## amorphous SiO2 with a surface OH density of 4.1 nm⁻², reaction O-H* + Si2H6 → O-SiH2(SiH3)* + H2 (first ligand exchange), slab area 1.45 nm² per cell
HSE06-D3(BJ)//r2SCAN+rVV10 with a CCSD(T) cluster correction results
remark: not checked against measurements; one patch of a glass that a learned potential made
binding energy of the reactant to the surface (negative if bound): -0.62 eV
net energy change from isolated reactants to isolated products: -1.10 eV
reaction energy ΔEr before product desorption, referenced to the separated reactants: -1.15 eV
desorption energy of the gas-phase product: 0.05 eV

## Si(110), with one H on each top Si atom, etch step (*Si)(*SiH)2SiH + HF(g) → (*SiH)2SiHF + *SiH (HF breaking the Si-Si back bond), 1.25 nm² cell
HSE06-D3(BJ)//r2SCAN+rVV10 with a CCSD(T) cluster correction results
remark: not checked against measurements
adsorption energy ΔE_ads of the unreacted species (more negative = more strongly bound): -0.10 eV
reaction energy ΔEr (product relative to isolated reactants): -0.56 eV

## otherwise clean Al0.5Ga0.5N(10-10), reaction NH3(g) + CH3* → NH2* + CH4(g) (exchange with a surface group; the molecule's H atom bonds to the surface group's C atom, and the rest of the molecule stays on the surface) at a surface Ga atom, a neighbouring N bears H, 1.27 nm² cell
r2SCAN+rVV10 results
remark: not checked against measurements; one random arrangement of the alloy
E_ads of the unreacted molecule (negative = bound): -1.61 eV
E(separated products) − E(separated reactants): -0.46 eV
energy of the adsorbed products relative to the separated reactants, before desorption: -0.74 eV
desorption energy of the gaseous product: 0.29 eV

## otherwise H-terminated Si(001)-(2×1), reaction SiH4(g) → SiH3* + H* (dissociative adsorption) at the two atoms of one dimer (bare Ge and bare Ge), periodic surface cell, 2.36 nm²
r2SCAN+rVV10 results
remark: not checked against measurements
E_ads of the unreacted molecule (negative = bound): -0.31 eV
ΔE_rxn from the separated reactants to the product: -1.83 eV